| crystal | system | functional | remark | NQCC C_Q for ¹⁷O [MHz] |
|---|---|---|---|---|
| a-InGaZnO<sub>4</sub> (cooling rate 3 K/ps) | O atom (bonded to 1 In, 1 Ga and 1 Zn; 3.99 Å from the defect) at an O vacancy holding one H (charge -1; as H on metal; the missing O was bonded to 2 In, 1 Ga and 1 Zn; nearest metals In at 1.3 Å, In at 2.1 Å, Ga at 2.3 Å, Zn at 2.7 Å and Ga at 3.4 Å) | LAK on r²SCAN geometries | such values missed their lab check; a learned potential made the glass; metals trap two of the electrons, and in HSE06 such forms are almost never as stable as charge +1 | 3.47 |